Computed values

According to r²SCAN+rVV10, the etch step *AlCl + *O + HF(g) + H2O(g) → *AlCl-F + *O-H + H2O(g) (HF splitting its H-F bond over AlCl and O, with H2O as the proton's relay) on chlorinated α-Al₂O₃(0001) surface with 5.1 terminal Cl/nm² and 5.1 bridging OH/nm² (1.37 nm² cell) (remark: the saddle covers only a later part of the step; charges from the smooth valence density) has a Bader charge of the reacting Al atom at the transition state of 2.49 e and a Bader charge of the reacting F atom at the transition state of -0.84 e. According to one-shot HSE06 on r²SCAN+rVV10 orbitals and geometries, a free-standing (100) slab of monoclinic (P21/c) HfO₂ with 5 cation layers (bare) (remark: not checked against measurements; the k-mesh can miss a band edge) has an electron affinity (from the bulk band edge, face with the higher vacuum level) of 2.92 eV and an electron affinity (from the bulk band edge, face with the lower vacuum level) of 2.67 eV.